First-principles data

1. Li1 Na2 Sb1 (#186): PET-OMAD-S (machine-learned potential) formation energy -0.4 eV per atom